First-principles data

Ti2MoNi in No. 123
functional: SevenNet-l3i5 (machine-learned potential)
remark: without LO-TO splitting
highest phonon wavenumber at q = 0 (without LO–TO splitting): 260 cm-1

Ti4C2GeSn in No. 187
functional: r2SCAN+rVV10
mean density of states in a window of roughly ±0.2 eV centred on E_F: 0.395 states/eV per atom

InAl3As2Sb2 in No. 8
functional: DFT (PBEsol)
S-wave velocity of the polycrystalline material: 2.544 km/s
Debye characteristic temperature from elastic data: 280.7 K

CaIn2SnBi2 in No. 26
functional: DFT (PBEsol)
calculated energy gap: 0.00 eV

WMo2Cr in No. 99
functional: r2SCAN+rVV10
calculated energy gap: 0.00 eV

Cu2CdSnTe4 in I-42m, Ti substituting for Cd, 1 in 4
functional: DFT (PBEsol)
calculated ε(lowest unoccupied) − ε(highest occupied): 0.000 eV

VCr7 in I4/mmm
functional: PET-OMat-S (machine-learned potential)
elastic stiffness constant C44: 83.27 GPa
Poisson's ratio (Hill): 0.288
v_L (polycrystal): 6.986 km/s
S-wave velocity of the polycrystalline material: 3.809 km/s
Debye characteristic temperature from elastic data: 556.8 K

Ag2SnSb in No. 11, Sn_Ag^{0} defect (site 1 of 2), 32-atom cell
functional: OFR2
mean density of states in a window of roughly ±0.4 eV centred on E_F: 0.389 states/eV per atom

Pt5Ni3Si8 in No. 6, v_Pt^{0} defect (site 1 of 5), 32-atom cell, from the pure elements
functional: BLYP
remark: doubtful: it includes the strain energy of another functional's geometry
ΔE_f: 0.59 eV

MoFe4 in No. 139, (101) face, 8.4 Å film
functional: r2SCAN meta-GGA
remark: doubtful
surface energy γ: 2.64 J/m²

V3Mo8 in No. 12, (100) face, 4.7 Å film
functional: BEEF-vdW
remark: doubtful: it includes the strain energy of another functional's geometry
surface energy γ: 3.09 J/m²

Ti2IrRhNi2Al2 in No. 115
functional: HISS
mean density of states in a window of roughly ±0.4 eV centred on E_F: 0.517 states/eV per atom